Calculated properties

a-InGaZnO4 at a low density of 4.75 g/cm³, O atom (neighbours Zn at 2.01 Å (which has 4 O), Ga at 2.02 Å (3 O), In at 2.21 Å (5 O), In at 2.21 Å (4 O); 2.51 Å from the defect) at an O vacancy (charge 0; the missing O was bonded to 2 In and 1 Ga; nearest metals Ga at 1.4 Å, In at 1.7 Å, In at 2.3 Å, Ga at 3.3 Å and Zn at 3.8 Å) by DFT (r2SCAN) (remark: such values missed their lab check; a learned potential made the glass) => ¹⁷O quadrupolar coupling constant C_Q 2.72 MHz, quadrupolar asymmetry 0.71